Crystal	Case	Theory	Remark	ΔE‡ relative to the adsorbed reactants [eV]	Energy of the activated complex with the isolated reactants taken as zero [eV]	Reverse activation energy relative to the adsorbed products [eV]	Overall ΔE‡ including the desorption step (greatest rise from any state to any that follows it) [eV]
hydroxylated α-cristobalite SiO₂(101) (single silanols, 4.9 OH/nm²)	reaction O-H* + Si(OMe)4 + NH3 → O-Si(OMe)3* + MeOH + NH3 (first ligand exchange), 1.63 nm² cell	RPBE//r²SCAN+rVV10	r2SCAN+rVV10 missed its lab check on barriers; a lower path may exist	0.87	0.61	0.90	0.87